{"formula": "gas-phase reaction Si(NMe2)3(OH) → Si(NMe2)3 + OH", "xc": "a collision-limit estimate on CCSD(T)//PBE0-D3(BJ)", "remark": "not checked against measurements", "log10 of an upper bound on the high-pressure rate constant in s⁻¹ at 200 °C": -43.0, "log10 of an upper bound on the high-pressure rate constant in s⁻¹ at 300 °C": -32.2, "log10 of an upper bound on the high-pressure rate constant in s⁻¹ at 400 °C": -24.7}
{"formula": "gas-phase reaction MoF5(NH2) → MoF5 + NH2", "xc": "a collision-limit estimate on ωB97M-V//PBE0-D3(BJ)", "remark": "not checked against measurements", "log10 of an upper bound on the high-pressure rate constant in s⁻¹ at 200 °C": -3.0, "log10 of an upper bound on the high-pressure rate constant in s⁻¹ at 300 °C": 0.8, "log10 of an upper bound on the high-pressure rate constant in s⁻¹ at 400 °C": 3.5}
{"formula": "gas-phase reaction Cr(CO)5(CNMe) → Cr(CO)5 + CNMe", "case": "CNMe: methyl isocyanide", "xc": "a collision-limit estimate on CCSD(T)//PBE0-D3(BJ)", "remark": "not checked against measurements; the program warned about an electronic state", "log10 of an upper bound on the high-pressure rate constant in s⁻¹ at 200 °C": -3.3, "log10 of an upper bound on the high-pressure rate constant in s⁻¹ at 300 °C": 0.5, "log10 of an upper bound on the high-pressure rate constant in s⁻¹ at 400 °C": 3.2}
{"formula": "the gas-phase reaction ScF2 → ScF + F", "xc": "a collision-limit estimate on ωB97M(2)//PBE0-D3(BJ)", "remark": "not checked against measurements; a ground state's spin is unsure", "log10 of an upper bound on the high-pressure rate constant in s⁻¹ at 200 °C": -53.6, "log10 of an upper bound on the high-pressure rate constant in s⁻¹ at 300 °C": -41.6, "log10 of an upper bound on the high-pressure rate constant in s⁻¹ at 400 °C": -33.1}
{"formula": "gas-phase reaction BMe2(OtBu) → BMe2 + OtBu", "xc": "a collision-limit estimate on CCSD(T)//PBE0-D3(BJ)", "remark": "not checked against measurements", "log10 of an upper bound on the high-pressure rate constant in s⁻¹ at 200 °C": -42.7, "log10 of an upper bound on the high-pressure rate constant in s⁻¹ at 300 °C": -31.8, "log10 of an upper bound on the high-pressure rate constant in s⁻¹ at 400 °C": -24.1}
{"formula": "gas-phase reaction Ga(CF3)3 → Ga(CF3)2 + CF3", "xc": "a collision-limit estimate on ωB97M(2)//PBE0-D3(BJ)", "remark": "not checked against measurements", "log10 of an upper bound on the high-pressure rate constant in s⁻¹ at 200 °C": -12.4, "log10 of an upper bound on the high-pressure rate constant in s⁻¹ at 300 °C": -6.7, "log10 of an upper bound on the high-pressure rate constant in s⁻¹ at 400 °C": -2.8}
{"formula": "gas-phase reaction Mo(iPr)Cl5 → MoCl5 + iPr", "xc": "a collision-limit estimate on PBE0-D3(BJ)", "remark": "not checked against measurements; at the collision or kT/h limit", "log10 of an upper bound on the high-pressure rate constant in s⁻¹ at 200 °C": 13.0, "log10 of an upper bound on the high-pressure rate constant in s⁻¹ at 300 °C": 13.1}
{"formula": "the gas-phase reaction SnBr2 → SnBr + Br", "xc": "a collision-limit estimate on r2SCAN-D4//PBE0-D3(BJ)", "remark": "not checked against measurements; spin-orbit coupling is treated only roughly", "log10 of an upper bound on the high-pressure rate constant in s⁻¹ at 200 °C": -20.5, "log10 of an upper bound on the high-pressure rate constant in s⁻¹ at 300 °C": -14.2, "log10 of an upper bound on the high-pressure rate constant in s⁻¹ at 400 °C": -9.8}
{"formula": "gas-phase reaction [Ti(OEt)4]2 → 2 Ti(OEt)4", "xc": "a collision-limit estimate on PBE0-D3(BJ)", "remark": "not checked against measurements; at the collision or kT/h limit", "log10 of an upper bound on the high-pressure rate constant in s⁻¹ at 300 °C": 13.1, "log10 of an upper bound on the high-pressure rate constant in s⁻¹ at 400 °C": 13.1}
{"formula": "gas-phase reaction CoCp(cod) → Co(cod) + Cp", "case": "cod: 1,5-cyclooctadiene", "xc": "a collision-limit estimate on ωB97M(2)//PBE0-D3(BJ)", "remark": "not checked against measurements; far from the other functionals", "log10 of an upper bound on the high-pressure rate constant in s⁻¹ at 200 °C": -36.9, "log10 of an upper bound on the high-pressure rate constant in s⁻¹ at 300 °C": -26.9, "log10 of an upper bound on the high-pressure rate constant in s⁻¹ at 400 °C": -19.8}
{"formula": "gas-phase reaction NbCl4(OEt) → NbCl4 + OEt", "xc": "a collision-limit estimate on PBE0-D3(BJ)", "remark": "not checked against measurements", "log10 of an upper bound on the high-pressure rate constant in s⁻¹ at 200 °C": -14.0, "log10 of an upper bound on the high-pressure rate constant in s⁻¹ at 300 °C": -8.1, "log10 of an upper bound on the high-pressure rate constant in s⁻¹ at 400 °C": -4.0}
{"formula": "gas-phase reaction Sn(allyl)Me3 → SnMe3 + allyl", "xc": "a collision-limit estimate on CCSD(T)//PBE0-D3(BJ)", "remark": "not checked against measurements; the program warned about an electronic state", "log10 of an upper bound on the high-pressure rate constant in s⁻¹ at 200 °C": -7.6, "log10 of an upper bound on the high-pressure rate constant in s⁻¹ at 300 °C": -3.0, "log10 of an upper bound on the high-pressure rate constant in s⁻¹ at 400 °C": 0.2}
{"formula": "gas-phase reaction Sn(triaz)2 → Sn(triaz) + triaz", "case": "triaz: 1,3-diisopropyltriazenido", "xc": "a collision-limit estimate on r2SCAN-D4//PBE0-D3(BJ)", "remark": "not checked against measurements", "log10 of an upper bound on the high-pressure rate constant in s⁻¹ at 200 °C": -7.0, "log10 of an upper bound on the high-pressure rate constant in s⁻¹ at 300 °C": -2.0, "log10 of an upper bound on the high-pressure rate constant in s⁻¹ at 400 °C": 1.6}
{"formula": "gas-phase reaction W(O)Me4 → W(O)Me3 + Me", "xc": "a collision-limit estimate on ωB97M(2)//PBE0-D3(BJ)", "remark": "not checked against measurements", "log10 of an upper bound on the high-pressure rate constant in s⁻¹ at 200 °C": -2.1, "log10 of an upper bound on the high-pressure rate constant in s⁻¹ at 300 °C": 1.7, "log10 of an upper bound on the high-pressure rate constant in s⁻¹ at 400 °C": 4.3}
{"formula": "gas-phase reaction [V(OH)4]2 → 2 V(OH)4", "xc": "a collision-limit estimate on ωB97M-V//PBE0-D3(BJ)", "remark": "not checked against measurements; a ground state's spin is unsure; at the collision or kT/h limit", "log10 of an upper bound on the high-pressure rate constant in s⁻¹ at 400 °C": 13.1}
{"formula": "gas-phase reaction Cu(acac)(NH3) → Cu(acac) + NH3", "case": "acac: acetylacetonato", "xc": "a collision-limit estimate on PBE0-D3(BJ)", "remark": "not checked against measurements", "log10 of an upper bound on the high-pressure rate constant in s⁻¹ at 200 °C": 4.2, "log10 of an upper bound on the high-pressure rate constant in s⁻¹ at 300 °C": 6.4, "log10 of an upper bound on the high-pressure rate constant in s⁻¹ at 400 °C": 7.9}
{"formula": "gas-phase reaction AuMe3(CO) → AuMe3 + CO", "xc": "a collision-limit estimate on r2SCAN-D4//PBE0-D3(BJ)", "remark": "not checked against measurements", "log10 of an upper bound on the high-pressure rate constant in s⁻¹ at 200 °C": 5.4, "log10 of an upper bound on the high-pressure rate constant in s⁻¹ at 300 °C": 7.6, "log10 of an upper bound on the high-pressure rate constant in s⁻¹ at 400 °C": 9.2}
{"formula": "the gas-phase reaction Ga(OSiMe3)3 → Ga(OSiMe3)2 + OSiMe3", "xc": "a collision-limit estimate on ωB97M-V//PBE0-D3(BJ)", "remark": "not checked against measurements", "log10 of an upper bound on the high-pressure rate constant in s⁻¹ at 200 °C": -28.1, "log10 of an upper bound on the high-pressure rate constant in s⁻¹ at 300 °C": -19.5, "log10 of an upper bound on the high-pressure rate constant in s⁻¹ at 400 °C": -13.4}
{"formula": "gas-phase reaction TaCl5(AsH3) → TaCl5 + AsH3", "xc": "a collision-limit estimate on CCSD(T)//PBE0-D3(BJ)", "remark": "not checked against measurements", "log10 of an upper bound on the high-pressure rate constant in s⁻¹ at 200 °C": 12.7}
{"formula": "gas-phase reaction ReBr2 → ReBr + Br", "xc": "a collision-limit estimate on CCSD(T)//PBE0-D3(BJ)", "remark": "not checked against measurements; a ground state's spin is unsure", "log10 of an upper bound on the high-pressure rate constant in s⁻¹ at 200 °C": -27.7, "log10 of an upper bound on the high-pressure rate constant in s⁻¹ at 300 °C": -19.9, "log10 of an upper bound on the high-pressure rate constant in s⁻¹ at 400 °C": -14.5}
{"formula": "gas-phase reaction Si(NMe2)3(OtBu) → Si(NMe2)2(OtBu) + NMe2", "xc": "a collision-limit estimate on r2SCAN-D4//PBE0-D3(BJ)", "remark": "not checked against measurements", "log10 of an upper bound on the high-pressure rate constant in s⁻¹ at 200 °C": -20.5, "log10 of an upper bound on the high-pressure rate constant in s⁻¹ at 300 °C": -13.3, "log10 of an upper bound on the high-pressure rate constant in s⁻¹ at 400 °C": -8.3}
{"formula": "gas-phase reaction [ZnH(OiPr)]2 → 2 ZnH(OiPr)", "xc": "a collision-limit estimate on ωB97M(2)//PBE0-D3(BJ)", "remark": "not checked against measurements", "log10 of an upper bound on the high-pressure rate constant in s⁻¹ at 200 °C": -0.1, "log10 of an upper bound on the high-pressure rate constant in s⁻¹ at 300 °C": 3.1, "log10 of an upper bound on the high-pressure rate constant in s⁻¹ at 400 °C": 5.4}
{"formula": "gas-phase reaction Cu(hfac)2(NCMe) → Cu(hfac)2 + MeCN", "case": "NCMe: acetonitrile, hfac: hexafluoroacetylacetonato", "xc": "a collision-limit estimate on PBE0-D3(BJ)", "remark": "not checked against measurements", "log10 of an upper bound on the high-pressure rate constant in s⁻¹ at 200 °C": 12.5}
{"formula": "gas-phase reaction GaH2Et → GaH2 + Et", "xc": "a collision-limit estimate on r2SCAN-D4//PBE0-D3(BJ)", "remark": "not checked against measurements", "log10 of an upper bound on the high-pressure rate constant in s⁻¹ at 200 °C": -11.1, "log10 of an upper bound on the high-pressure rate constant in s⁻¹ at 300 °C": -5.9, "log10 of an upper bound on the high-pressure rate constant in s⁻¹ at 400 °C": -2.3}